[DFT (r2SCAN)] a-InGaZnO4 at a low density of 5.53 g/cm³, O atom (bonded to 1 In and 2 Ga; to 1 In, 2 Ga and 1 Zn without the defect; 3.42 Å from the defect) at an O vacancy (charge 0; the missing O was bonded to 2 In and 1 Ga; nearest metals Ga at 1.2 Å, In at 1.8 Å, In at 2.6 Å, Ga at 3.3 Å and Zn at 3.6 Å) (remark: not checked against measurements; a learned potential made the glass; with the core hole its sign may differ): initial-state chemical shift of the O 1s binding energy from its mean in the defect-free film = 0.17 eV, O 1s binding energy shift without final-state effects, relative to the same atom in the absence of the defect = -0.45 eV